Computed values

## LiTaOsSi (space group F-43m, No. 216)
WC results
electron effective mass: 0.33 electron masses

## NiAl4Si (space group P4/mmm)
HSE results
elastic constant C33: 159.0 GPa
elastic constant C44: 62.40 GPa
Poisson's ratio (Hill average): 0.270
longitudinal speed of sound in a polycrystal: 7.300 km/s
transverse speed of sound in a polycrystal: 4.097 km/s
elastic Debye temperature: 535.3 K

## Rh5Al3 (space group Cmmm, No. 65)
GGA-PBEsol results
formation energy: -0.74 eV per atom

## Ge3CO8 (space group C2, No. 5)
r²SCAN results
remark: without LO-TO splitting
highest zone-center phonon: 1070 cm⁻¹

## LaScP2 (space group P4/mmm, No. 123)
PET-MAD-S 1.6 (machine-learned potential) results
remark: without LO-TO splitting
highest zone-center phonon: 310 cm⁻¹

## In4GaPAs4 (space group Imm2, No. 44), under uniaxial strain of -2.4% in the [010] direction
HISS results
calculated smallest direct gap: 1.029 eV
energy relative to the unstrained cell: 4.862 meV/atom
uniaxial stress, positive in tension: -2.507 GPa

## LiIn3P2Se2 (space group P-4m2, No. 115)
GGA-PBEsol results
elastic Debye temperature: 237.4 K

## gallium vanadate (space group C2/m, No. 12)
r2SCAN+rVV10 results
calculated band gap: 2.55 eV

## Li2HgSiTe4 (space group I-42m, No. 121)
WC results
lowest optical phonon at the zone centre (negative if imaginary): 26.83 cm⁻¹

## Mo2SiGe (space group Cmmm, No. 65), lattice parameters set to Ti2SiGe values
GGA-PBEsol results
density of states within about 0.2 eV of the Fermi level: 0.917 states/eV per atom
mean Fermi velocity: 4.499 10⁵ m/s

## SrCa2As2 (space group P-3m1, No. 164)
r2SCAN+D3(BJ)-ATM results
remark: without LO-TO splitting
highest zone-center phonon: 223 cm⁻¹

## RbGeH2 (space group C2)
MACE-MPA-0 (machine-learned potential) results
volume: 24.1 Å³ per atom

## SrLiBi (space group I4_1md, No. 109)
PET-OMat-S (machine-learned potential) results
remark: without LO-TO splitting
highest zone-center phonon: 366 cm⁻¹

## SnPtGe (space group F-43m, No. 216)
PET-OMat-S (machine-learned potential) results
remark: without LO-TO splitting
highest zone-center phonon: 145 cm⁻¹

## NbPt2Se4Te2 (space group C2/m)
rVV10 results
remark: without LO-TO splitting
highest zone-center phonon: 181 cm⁻¹

## CaRuAs (space group P-6m2, No. 187)
r²SCAN results
density of states within about 0.2 eV of the Fermi level: 0.855 states/eV per atom
Drude plasma energy (mean over directions): 5.125 eV
Drude plasma energy (in the basal plane): 6.024 eV
Drude plasma energy (along c): 2.494 eV
resistivity times mean free path, ρλ (mean over directions): 10.15 10⁻¹⁶ Ω m²
resistivity times mean free path, ρλ (in the basal plane): 7.676 10⁻¹⁶ Ω m²